Q: What does rev-vdW-DF2 give for CH3OH adsorbed on Ru(10-15) precovered with 2.4 Me-amd per nm² (1.69 nm² cell, Me-amd: N,N'-dimethylacetamidinate)?
A: The q_Bader(ads) is -0.02 e, the change in surface work function after adsorption is -0.08 eV and the highest harmonic wavenumber of the adsorbate is 3256 1/cm.

Q: What does B3LYP-D4/C-PCM give for the intermediate in the aqueous cleavage of the Ti-N bond of TiF3-NH2 (a cluster model of the oxidised surface of a nitride of Ti) by HF2⁻ (3 further explicit waters, etchant at 1 mol/L, a path on which the metal first binds the new group; at this point: with the bond whole and a new group other than water on the metal)?
A: The d(Ti–N) for the bond to the leaving group is 2.235 Å, the d(Ti–O) of the new bond is 2.025 Å and the ∠(new ligand–central atom–leaving group) is 83 deg.

Q: What does HSE06 on r2SCAN geometries give for an O atom (bonded to 4 In; 3.03 Å from the defect) at an O vacancy (charge +2; the missing O was bonded to 3 In; nearest metals In at 1.8 Å, In at 2.4 Å, In at 2.5 Å, In at 3.2 Å and In at 3.3 Å) in amorphous indium gallium zinc oxide with an atomic ratio of In:Ga:Zn = 10:1:1 (remark: such values missed their lab check; a learned potential made the glass)?
A: The C_Q (e²qQ/h) of ¹⁷O is 1.76 MHz.

Task: estimate the r2SCAN meta-GGA result for an In atom (neighbours O at 2.02, 2.15, 2.15, 2.23 and 2.37 Å; nearest metal Zn at 2.96 Å; 2.27 Å from the defect) at an O vacancy with one H 3.5 Å away (charge 0; as H on metal; the missing O was bonded to 1 In, 1 Ga and 2 Zn; the metals nearest to the vacant site are In at 1.7 Å, In at 2.2 Å, In at 2.3 Å, Zn at 2.9 Å and Ga at 3.4 Å) in amorphous In-Ga-Zn oxide (In:Ga:Zn = 4:2:3) (remark: not checked against measurements; a learned potential made the glass; this method's Ga and In couplings were 30 to 70% too small in two measured radicals; the isotropic part lacks core polarization; this form is never the stable one in HSE06).
Answer: ¹¹⁵In isotropic hyperfine coupling constant 544 MHz, ¹¹⁵In hyperfine coupling tensor principal component (smallest in magnitude) 508 MHz, middle eigenvalue of the In-115 hyperfine matrix (ordered by magnitude) 510 MHz and ¹¹⁵In HFCC (largest-magnitude principal component) 614 MHz